First-principles data

the Cu-Ag-Au compound Cu4AgAu5 [P4/mmm] was studied in r2SCAN, where its nearest neighbours (Cu–Au) equals 2.68 Å and its nearest neighbours (Ag–Ag) equals 2.88 Å.
the V-W-Al compound V2WAl [P4/mmm] was studied in r2SCAN, where its computed band gap with spin-orbit coupling equals 0.00 eV.
C8H6F3NO [P-1] was studied in r²SCAN+rVV10, where its nearest neighbours (H–N) equals 1.02 Å, its nearest neighbours (C–H) equals 1.08 Å, its nearest neighbours (C–O) equals 1.25 Å, its nearest neighbours (C–F) equals 1.34 Å and its nearest neighbours (C–C) equals 1.38 Å.
Y2Ni6B (yttrium nickel boride) [Fm-3m] was studied in r2SCAN, where its electrons per atom (filled shells, Y 4d) equals 2.4, its band centre from the Fermi level (filled shells, Y 4d) equals -3.15 eV, its electrons per atom (filled shells, Ni 3d) equals 8.9, its band centre from the Fermi level (filled shells, Ni 3d) equals -2.21 eV, its electrons per atom (filled shells, B 2p) equals 2.9 and its band centre from the Fermi level (filled shells, B 2p) equals -4.31 eV.
the Ag-In-Ga compound AgIn2Ga2 [Ibam] was studied in r2SCAN, where its electrons per atom (filled shells, Ag 4d) equals 9.7, its band centre from the Fermi level (filled shells, Ag 4d) equals -5.57 eV, its electrons per atom (filled shells, In 5s) equals 1.1, its band centre from the Fermi level (filled shells, In 5s) equals -5.25 eV, its electrons per atom (filled shells, In 5p) equals 1.8 and its band centre from the Fermi level (filled shells, In 5p) equals -3.54 eV.
Ba2LaGaSe5 [Cmc21] was studied in r²SCAN+rVV10, where its energy of formation equals -1.94 eV/atom.
FrNp2O6 (francium neptunium oxide) [P-1] was studied in HSE06, where its computed least direct gap equals 3.08 eV.
Within r2SCAN, the La-Ni-Ru compound LaNiRu [Imma] is found to have a plasma frequency of 3.68 eV, a rms Fermi velocity of 3.61 ×10⁵ m/s, a resistivity times mean free path of 14.4 ×10⁻¹⁶ Ω m², a lowest plasma frequency of 2.37 eV, a highest plasma frequency of 5.29 eV and a resistivity times mean free path along best axis of 7.77 ×10⁻¹⁶ Ω m².
Within r2SCAN, the Co-Pd compound CoPd7 [I4/mmm] is found to have a unscreened plasma energy of free electrons of 5.61 eV, a least unscreened plasma energy over polarisations of 4.86 eV, a lowest plasmon of 7.87 eV, a plasmonic quality −ε1/ε2 at 633 nm of 0.79, a sunlight absorbed by an opaque piece of 26 % and a daylight through a 10 nm film of 21 %.
Within r2SCAN, the Cu-Au-Zn compound Cu3Au4Zn2 [C2/m] is found to have a resistivity times mean free path along worst axis of 12.0 ×10⁻¹⁶ Ω m².
Within r2SCAN, Ni4IrCu [C2/m] is found to have a nearest neighbours (Ni–Cu) of 2.51 Å, a nearest neighbours (Ni–Ni) of 2.51 Å and a nearest neighbours (Ni–Ir) of 2.52 Å.
the Fe-Co compound Fe5Co24 [I-43m] was studied in r2SCAN, where its elastic constant (C11) equals 342 GPa, its elastic constant (C12) equals 144 GPa and its elastic constant (C44) equals 56.6 GPa.